Q: What does HSE06 at r²SCAN's lattice give for titanium on the silicon site paired with interstitial carbon in 4H-carborundum (4H structure, net charge -2, Cs-symmetric geometry)?
A: The bond length r(C–C) in the defect center is 1.455 angstrom.

Q: What does r²SCAN+rVV10 give for a C atom (in a molecule with no bond to the surface; bonded to 2 C and S) of intact adsorbed PhSH on non-crystalline SiO₂ carrying 4.1 Si-CH₃ terminations per nm² of surface (coverage 0.69 × 10¹⁴ cm⁻²) (remark: one small patch, and a learned potential made the glass)?
A: The d_C-C is 1.40 angstrom, the C–S bond length is 1.76 angstrom and the height above the topmost non-hydrogen atom of the adsorbate-free surface is -0.1 angstrom.

Task: estimate the RPBE at r²SCAN's lattice result for carbon on the oxygen site paired with carbon on the oxygen site in monoclinic hafnium(IV) oxide (P2₁/c, monoclinic) (q = 0, at one 4-coordinate O site and one 3-coordinate O site, point group C1).
Answer: bond length r(C–C) in the defect center 1.394 angstrom

Task: estimate the r2SCAN result for carbon on the oxygen site paired with carbon on the oxygen site in bixbyite diindium trioxide (Ia-3, cubic) (q = +2, point group C2).
Answer: bond length r(C–C) in the defect center 1.256 angstrom and total spin magnetic moment 0 μ_B

Q: What does r2SCAN give for carbon on the oxygen site paired with carbon on the oxygen site in monoclinic hafnium zirconate (Pc, monoclinic) (polar orthorhombic phase, Hf and Zr in alternate (001) planes, charge -2, at a 4-fold site of O and a 3-fold site of O, C1 symmetry)?
A: The bond length r(C–C) in the defect center is 1.512 angstrom and the total spin magnetic moment is 0 μ_B.

Q: What does HSE06 at r²SCAN's lattice give for carbon on the nitrogen site paired with carbon on the silicon site in β-trisilicon tetranitride (charge state -1, Cs symmetry) (remark: further local modes may be missing)?
A: The bond length r(C–C) in the defect center is 1.368 angstrom.

Task: estimate the RPBE at r²SCAN's lattice result for C on O's site next to C on O's site in monoclinic ZrO2 (P21/c) (charge -2, at a 4-fold site of O and a 3-fold site of O, C1 symmetry).
Answer: bond length r(C–C) in the defect center 1.522 angstrom